Calculated properties

Formula	Space group	Case	Method	Remark	Result
amorphous hydrogenated silicon carbonitride (a-SiCN:H) containing 21 at.% hydrogen (Si₄₆N₃₂C₂₆H₂₈ model)	-	reaction Si-H + H2 → Si-H + H2 of one molecule with one Si-H bond, one site selected for low TS energy, d(Si–H) = 1.49 Å, attacked Si with 1 H, 1 N and 2 C neighbors, leaving H with 1 Si	r²SCAN on r²SCAN+rVV10 geometries	the same calculation in r2SCAN+rVV10 missed its lab check on reaction energies; the glass is a bond-switching model; this glass's gap and easiest reactions may be those of defects; an exchange, so it measures only a rearrangement of the glass	final-state energy relative to the free reactant molecule and pristine glass (by-product in the gas phase, negative if exoergic) 0.00 eV
a-InGaZnO (In:Ga:Zn = 2:1:3)	-	H atom (neighbours Zn at 1.70 Å (which has 3 O), Zn at 1.80 Å (4 O); nearest O at 2.60 and 2.61 Å; H at 1.62 Å) at two interstitial H from a split H2 (charge 0; as one H on metal and a hydroxyl; the metals nearest to either H are Zn at 1.7 Å, Zn at 1.8 Å, Zn at 2.2 Å, In at 2.6 Å and In at 2.8 Å)	LAK on r²SCAN geometries	such values missed their lab check, which had only other elements; a learned potential made the glass	C_Q(²H) 0.050 MHz; quadrupolar asymmetry parameter η_Q 0.35
clean Pt(111)	-	Cl atom (bonded to 3 Pt of the surface; one of 2 alike) of the adsorbed product of the step SiH2Cl* → SiH2* + Cl* (earlier: SiH2Cl2 dissociates at its bond to Cl), coverage = 0.94/nm2	PBEsol ΔSCF on r²SCAN+rVV10 geometries	its lab check passed, but had no case like this; the program warned about the relaxation's electronic state; the product may have lower forms	Cl 2p3/2 core-level binding energy relative to E_F (calibrated against one experimental peak) 198.40 eV
the reaction W(CH3)(CH)* → W(CH)* + CH3* on W(110)	-	-	rev-vdW-DF2	this method missed its lab check	reaction barrier measured from the adsorbed reactant 0.60 eV
amorphous HfO₂ surface at a coverage of 6.7 F atoms per nm²	-	O atom (bonded to C) of intact adsorbed CO2, coverage = 0.84/nm2	r²SCAN on r²SCAN+rVV10 geometries	one small patch, and a learned potential made the glass; the surface is metastable, as it has a lower form; a bond of the surface opens; less sure, as electrons probably drifted into a level that the hole pulls down	QTAIM charge of O in the presence of the core hole, including the hole's charge -0.57 e; extra electrons in the adsorbate's Bader volumes with the core hole relative to the ground state (overestimate of charge transfer) 0.15
SiH₂I₂* → SiH₂I* + I* on Si-terminated C54-TiSi₂(111) with 15.4 F/nm² preadsorbed	-	A = 1.36 nm²	RPBE//rev-vdW-DF2	the layer has a lower arrangement that the search missed; the surface itself rearranges; counts from the reactant's rearranged layer; the top may be too high, as its layer is in a higher form than the reactant's; may include a further rebuilding of the surface	transition-state energy relative to the gas-phase reactant 3.22 eV
reaction Ru(C₆H₆)(chd)* → Ru(cyclo[CCHCHCHCHCH])(chd)* + H* on Ru(0001) precovered with 7.5 CO per nm²	-	1.59 nm² cell, chd: 1,3-cyclohexadiene	harmonic transition-state theory on r²SCAN+rVV10//rev-vdW-DF2	the same calculation in rev-vdW-DF2 missed its lab check on clean surfaces' barriers	log10 of the forward rate constant in s⁻¹ at 200 °C 2.7; log10 of the forward rate constant in s⁻¹ at 300 °C 4.6; log10 of the forward rate constant in s⁻¹ at 400 °C 6.0
interstitial H atom in the vicinity of the a-Al₂O₃/a-SiO₂ interface	-	z = 4.7 Å into a-SiO₂ (z = 0 at interface 1), nearest bonded atoms 1 O at q = +1 and 1 Si at q = -1	r²SCAN	one site in one model; a metastable level in HSE06; includes a wider rearrangement of the stack; the H stays a proton, with its electrons on the stack's own atoms; not converged with the cell's size; the same calculation in HSE06 missed its lab check	Fermi level above the amorphous Al₂O₃ VBM at which charge states +1 and 0 have equal formation energy 3.69 eV
a-Ga-Zn-O (cation ratio Ga:Zn = 1:5)	-	Zn atom (bonded to 4 O; to 5 O without the defect; 3.92 Å from the defect) at an O vacancy (charge 0; the missing O was bonded to 2 Ga and 1 Zn; nearest metals Ga at 1.5 Å, Ga at 1.5 Å, Zn at 2.1 Å, Zn at 3.0 Å and Zn at 3.4 Å)	r²SCAN	such values missed their lab check; a learned potential made the glass	nuclear quadrupole coupling constant C_Q of ⁶⁷Zn -33.4 MHz; quadrupolar asymmetry parameter η_Q 0.40
bare θ-TaN(0001), ending in Ta	-	ordered monolayer of the phosphonic acid C18H39O3P (R-PO(OH)2 → RPO3H* + ½ H2, R = octadecyl), 4.48 × 10¹⁴ molecules/cm², 1 per cell	rev-vdW-DF2	-	number of gauche defects in the chains 0 per cell; average number of molecule–surface bonds 3 per molecule; average O–Ta bond length (molecule–surface) 2.24 Å
α-AlF3(01-12) at its sixfold site	-	reaction Al* + 3 F* + 3 CH4(g) → Al vacancy + Al(CH3)3(g) + 3 HF(g) at a top Al atom (originally bonded to 6 F), 1.92 nm² cell	RPBE//r²SCAN+rVV10	r2SCAN+rVV10 missed its lab check on which materials etch	ΔE_rxn per atom removed (overall reaction) 8.93 eV
Cl-substituted α-quartz SiO₂(0001) (9.7 geminal silanols nm⁻² before, 0.7 nm⁻² OH → Cl)	-	recoil ejection of SiCl(OH) from the surface, SiCl(OH) launched outward along the surface normal with 21.83 eV, all its atoms at one velocity, 2 Si-O surface bonds, Si 1.60 Å below the highest atom, 1.44 nm² cell at 0 K, single run, the outgoing fragment being the kicked atoms with any ligands still hanging on, minus any that broke away	r²SCAN molecular dynamics	-	total on-site magnetic moment of the departing fragment's atoms at 7.49 fs 0.00 μB; total on-site magnetic moment of the departing fragment's atoms at 15.15 fs 0.00 μB; total on-site magnetic moment of the departing fragment's atoms at 24.83 fs 0.00 μB; total on-site magnetic moment of the departing fragment's atoms at 35.63 fs 0.00 μB; total on-site magnetic moment of the departing fragment's atoms at 50.92 fs 0.00 μB; total on-site magnetic moment of the departing fragment's atoms at 68.92 fs 0.25 μB
the gas-phase abstraction Ru(cymene)(chd) + CH3 → Ru(cyclo[C(CH(CH3)2)CHCHC(CH2)CHCH])(chd) + CH4	-	chd: 1,3-cyclohexadiene, cymene: p-cymene	ωB97M-V//ωB97X-D3(BJ)	this method missed its lab check on transition metals' reaction enthalpies	ΔH of reaction at 298 K -53.9 kJ mol⁻¹; reaction Gibbs energy Δ_rG at 100 °C and 1 bar -51.2 kJ mol⁻¹; reaction Gibbs energy Δ_rG at 200 °C and 1 bar -50.3 kJ mol⁻¹; reaction Gibbs energy Δ_rG at 300 °C and 1 bar -49.3 kJ mol⁻¹; reaction Gibbs energy Δ_rG at 400 °C and 1 bar -48.2 kJ mol⁻¹
HCHO* → HCO* + H* on Cp-precovered Ir(111) (1.9 Cp/nm²)	-	A = 1.61 nm²	rev-vdW-DF2	not checked against measurements; the layer has a lower arrangement that the search missed	reaction energy E_rxn, non-interacting separate adsorbates -0.58 eV
α-Al₂O₃	R3̄c	Niᵢ center, total magnetization (μB): 2 for q = +2, 1 for q = +1	r²SCAN	such values missed their lab check	structural relaxation energy of the q = +2 state from the atomic positions of the q = +1 state 1.51 eV; Huang–Rhys factor on the q = +2 potential energy surface, starting from the q = +1 structure 20; effective mode energy in charge state +2, one-dimensional +2/+1 configuration coordinate 67 meV; structural relaxation energy of the q = +1 state from the atomic positions of the q = +2 state 1.47 eV; Huang–Rhys factor on the q = +1 potential energy surface, starting from the q = +2 structure 20; effective mode energy in charge state +1, one-dimensional +2/+1 configuration coordinate 65 meV
interstitial O in a-InGaZnO₄ cooled at a rate of 3 K ps⁻¹	-	at a site where it rests at charge 0 as a peroxide ion, with O bonded to Zn at 2.08 Å, Ga at 2.20 Å, Zn at 2.21 Å, and O bonded to Ga at 1.93 Å, In at 2.20 Å	HISS	a learned potential made the glass; not checked against measurements, and a related check on crystals missed; a single hole may be bound too weakly; one site in one model; includes a lasting rearrangement of the glass	U_eff -0.70 eV
amorphous In-Ga-Zn oxide (In:Ga:Zn = 3:1:1)	-	In atom (bonded to 4 O; to 5 O without the defect; 2.37 Å from the defect) at an O vacancy (charge +2; the missing O was bonded to 2 In and 2 Zn; nearest metals Zn at 2.1 Å, In at 2.2 Å, In at 2.4 Å, Zn at 3.1 Å and In at 3.8 Å)	LAK on r²SCAN geometries	such values missed their lab check, which had only other elements; a learned potential made the glass	C_Q (e²qQ/h) of ¹¹⁵In -311 MHz
reaction of the F⁻ anion with Si(OH)₂F–OSiH₃ (model compound for SiO₂) that cleaves the Si–O linkage in water	-	with 2 extra explicit water molecules and 1 M etchant, via an associative route	ωB97M-V/C-PCM//B3LYP-D4	this method missed its lab check	Gibbs energy of activation at 25 °C taken as the largest increase from the reactants or any preceding minimum 54.9 kJ mol⁻¹; decadic logarithm of the Eyring–Polanyi rate per bond in s⁻¹ at 25 °C with etchant at 1 mol dm⁻³ 3.2
amorphous In-Ga oxide (In:Ga = 1:5)	-	O atom (bonded to 1 In and 3 Ga; 2.94 Å from the defect) at an O vacancy holding two H (charge +2; as one H on metal and a hydroxyl; the missing O was bonded to 3 Ga; nearest metals Ga at 1.9 Å, Ga at 2.2 Å, Ga at 2.3 Å, In at 3.5 Å and Ga at 3.7 Å)	LAK on r²SCAN geometries	such values missed their lab check; a learned potential made the glass	oxygen-17 quadrupolar coupling C_Q 2.49 MHz
a-InGaZnO (In:Ga:Zn = 3:1:2)	-	In atom (bonded to 5 O and 1 H; to 5 O without the defect; 1.91 Å from the defect) at interstitial H (charge -1; as H on metal; nearest metals Zn at 1.7 Å, In at 1.9 Å, In at 2.2 Å, In at 2.8 Å and In at 3.2 Å)	HSE06 on r²SCAN geometries	such values missed their lab check, which had only other elements; a learned potential made the glass; usually not the lowest form at this charge	C_Q (e²qQ/h) of ¹¹⁵In -313 MHz
monoclinic ZrO₂	P2₁/c	Oᵢ-Si(Zr) associate, charge +1, spin 1/2, about C1 symmetry, nucleus: O with 3 Zr at 2.05 to 2.12 Å, 2.54 Å from the atom with the most spin	r²SCAN on HSE06 geometries	-	C_Q(¹⁷O) 2.21 MHz; net spin within the atom's Voronoi cell 0.022 electrons
ZrSiO4	I41/amd	Al on Si's site, charge 0, spin 1/2, about Cs symmetry, nucleus: Al with 4 O at 1.70 to 1.82 Å, part of the defect, 1.82 Å from the atom with the most spin	HSE	a lower, rearranged state exists; the isotropic part lacks core polarization	²⁷Al isotropic hyperfine coupling constant -21.8 MHz; axial part b of the aluminum-27 hyperfine interaction (A∥ = A_iso + 2b) 1.45 MHz
h-BN	P6₃/mmc	V(B)-C(B) associate, charge state -2, C1 symmetry, experimental lattice parameters	r²SCAN	-	shortest C–N bond length at the defect 1.277 Å; net spin magnetic moment 0 μB
hydroxylated MgO(111) substrate with 13.1 × 10¹⁴ bridging OH groups/cm²	-	Br atom (no bond to the surface; accepting 3 H bonds from O) of reacted HBr (split into Br (with no bond to the surface) and H (on O)), coverage = 1.09/nm2	HSE06 ΔSCF on r²SCAN+rVV10 geometries	not checked against measurements; other products may be lower	Br 3d5/2 binding energy shift relative to Br bonded to H in gas-phase HBr -6.67 eV
all-amorphous HfO₂-on-Al₂O₃ stack	-	O atom (bonded to 3 Al at 1.77 to 1.81 Å; 2.0 Å from the defect's centre; 3.0 Å into the amorphous Al2O3 from the interface) at an O vacancy (charge +2; 4.2 Å into the amorphous Al2O3 from the interface) in a stack	HSE06 ΔSCF	atoms' shifts narrowly missed their lab check; one small model of the interface; includes a wider rearrangement of the stack	O 1s BE shift vs. the same atom without the defect 1.45 eV
Si-Si scission by NH₂O⁻(aq) (Si model cluster: SiF₃-SiH₃)	-	with 3 extra explicit water molecules and 1 M etchant, via an associative route	ωB97M-V/C-PCM//B3LYP-D4	this method missed its lab check; no saddle was found, so a constrained structure stands in for it	first transition-state free energy referenced to the reactants at infinite separation (silicon–nitrogen bond formation, 25 °C) 41.2 kJ mol⁻¹
antipolar orthorhombic (Pbca) Hf0.5Zr0.5O2 with Ge on 6.25% of the cation sites and Ce on 6.25% of the cation sites	-	stress-free, one quasi-random Hf14Zr14Ge2Ce2O64 cell	r²SCAN+rVV10	not checked against measurements	energy above the polar orthorhombic phase (Pca2_1) 8.3 meV per formula unit
decomposition of SiH₄* to SiH₃* + H* over silicon-terminated NiSi₂(111) with preadsorbed nickel (13.0 atoms/nm²)	-	A = 1.15 nm²	optB88-vdW//rev-vdW-DF2	not checked against measurements	reaction energy E_rxn, non-interacting separate adsorbates -0.29 eV
non-crystalline GeSe	-	reaction Ge-Se + HF → Ge-F + H-Se of one molecule with one Ge-Se bond, one bond selected for low E_product, r = 2.4 Å, θ(Ge–Se–Ge) = 94°, nearest neighbors of attacked Ge: 4 Se, of leaving Se: 2 Ge	transition-state theory on r²SCAN+rVV10	not checked against measurements; a learned potential made the glass; other bonds change too; no tunnelling or back reaction	log10(A/s⁻¹) at 900 °C (ZPE term included in A) 12.7
a-In-Ga-O (cation ratio In:Ga = 1:1)	-	Ga atom (bonded to 5 O; 3.54 Å from the defect) at an O vacancy (charge 0; the missing O was bonded to 3 Ga; nearest metals Ga at 1.5 Å, Ga at 1.6 Å, Ga at 2.4 Å, In at 3.4 Å and Ga at 3.4 Å)	r²SCAN	such values missed their lab check; a learned potential made the glass	⁷¹Ga quadrupolar coupling constant C_Q -27.8 MHz; quadrupolar asymmetry parameter η_Q 0.51
otherwise H-passivated Si(001)-2×1 surface	-	reaction Si(SiH3)4(g) → Si(SiH3)3* + SiH3* (dissociative adsorption) at neighbouring atoms of two dimers in one row (bare Si and bare Si), surface supercell of 2.36 nm²	r²SCAN+rVV10	-	Si-Si distance at the transition state (a bond that the reaction forms, shorter of two) 2.54 Å; Si-Si distance at the transition state (a bond that the reaction forms, longer of two) 3.00 Å; TS bond length of the Si–Si bond that is cleaved 2.45 Å; lower bound on the imaginary mode frequency at the first-order saddle point 295 1/cm
vacancy on the Si site near the interface of the HfO₂/SiO₂ layers on Si(110)	-	0.6 Å into the Si from interface 4, the lower (110) face of Si against SiO2, at a site bonded to 1 O + 3 Si, Fermi level at the VBM of Si, against Si	HISS	one site in one model; the defect moves or rebonds away from this site; includes a wider rearrangement of the stack; not checked against measurements	formation energy, charge state 0 2.89 eV